Calculated properties

Zn and Ta co-doped wurtzite GaN (8.33% and 4.17% of cation sites, respectively), stress-free, one quasi-random Ga42Zn4Ta2N48 cell / r2SCAN+rVV10 (remark: this method missed its lab check) / optical permittivity perpendicular to c: 5.60 / optical permittivity along c: 5.77
wurtzite Al0.75Sc0.25N doped with 8.33% B on the cation sites, (0001) film at -3% biaxial strain, one quasi-random Al32Sc12B4N48 cell / r2SCAN+rVV10 (remark: this method missed its lab check) / optical permittivity perpendicular to c: 4.90 / optical permittivity along c: 5.09
Mg and Hf co-doped wurtzite GaN (8.33% and 8.33% of cation sites, respectively), (0001) film at -2% biaxial strain, one quasi-random Ga40Mg4Hf4N48 cell / r2SCAN+rVV10 (remark: this method missed its lab check) / optical permittivity perpendicular to c: 5.40 / optical permittivity along c: 5.70
wurtzite GaN doped with 4.17% In on the cation sites, stress-free, one quasi-random Ga46In2N48 cell / HSE (remark: the same calculation in r2SCAN+rVV10 missed its lab check) / optical permittivity perpendicular to c: 5.14 / optical permittivity along c: 5.29
wurtzite Al0.75Sc0.25N doped with 16.7% La on the cation sites, (0001) film at +2% biaxial strain, one quasi-random Al28Sc12La8N48 cell / LDA (remark: the same calculation in r2SCAN+rVV10 missed its lab check) / optical permittivity perpendicular to c: 6.25 / optical permittivity along c: 6.40
wurtzite GaN doped with 29.2% Sc on the cation sites, stress-free, one quasi-random Ga34Sc14N48 cell / r²SCAN (remark: the same calculation in r2SCAN+rVV10 missed its lab check) / optical permittivity perpendicular to c: 5.70 / optical permittivity along c: 5.85
wurtzite GaN with Ca on 16.7% of the cation sites and Hf on 16.7% of the cation sites, (0001) film at -2% biaxial strain, one quasi-random Ga32Ca8Hf8N48 cell / r2SCAN+rVV10 (remark: this method missed its lab check) / optical permittivity perpendicular to c: 5.74 / optical permittivity along c: 5.92
wurtzite ZnO doped with 33.3% Mg on the cation sites, (0001) film at +3% biaxial strain, one quasi-random Zn32Mg16O48 cell / r2SCAN+rVV10 (remark: this method missed its lab check) / optical permittivity perpendicular to c: 3.71 / optical permittivity along c: 3.75
Hf-substituted wurtzite AlN (cation-site fraction 6.25%) with compensating cation vacancies (cation-site fraction 2.08%), (0001) film at +3% biaxial strain, one quasi-random Al44Hf3N48 cell / r²SCAN (remark: the same calculation in r2SCAN+rVV10 missed its lab check) / optical permittivity perpendicular to c: 4.45 / optical permittivity along c: 4.62
Ca and Hf co-doped wurtzite AlN (12.5% and 12.5% of cation sites, respectively), stress-free, one quasi-random Al36Ca6Hf6N48 cell / r²SCAN (remark: the same calculation in r2SCAN+rVV10 missed its lab check) / optical permittivity perpendicular to c: 4.75 / optical permittivity along c: 4.97
wurtzite AlN doped with 41.7% Sc on the cation sites, (0001) film at 0% biaxial strain, one quasi-random Al28Sc20N48 cell / GGA-PBEsol (remark: the same calculation in r2SCAN+rVV10 missed its lab check) / optical permittivity perpendicular to c: 5.60 / optical permittivity along c: 5.96
wurtzite GaN doped with 16.7% Lu on the cation sites, (0001) film at +3% biaxial strain, one quasi-random Ga40Lu8N48 cell / LDA (remark: the same calculation in r2SCAN+rVV10 missed its lab check) / optical permittivity perpendicular to c: 6.21 / optical permittivity along c: 6.26